DFT results

When Si diffusion along the [11̄00] symmetric tilt boundary with a (112̄4) boundary plane in hcp Ru is calculated with GGA-PBEsol (remark: the same calculation in r2SCAN missed its lab check), the Si_Ru–V_Ru pair migration barrier along [11̄00] is 2.28 eV, the Si_Ru–V_Ru pair migration barrier along [224̄3̄] is 1.49 eV, the Si interstitial(cy) migration barrier along [11̄00] is 2.69 eV and the Si interstitial(cy) migration barrier along [224̄3̄] is 2.25 eV.